* KₓAg₁₋ₓNbO₃ (x = 0.5)/SrHfₓSn₁₋ₓO₃ (x = 0.75) heterojunction, strained to PrScO₃ (001): a dielectric-dependent hybrid+SOC hole barrier from the first layer into the second 0.919 eV, computed first layer's gap 2.70 eV, computed second layer's gap 6.78 eV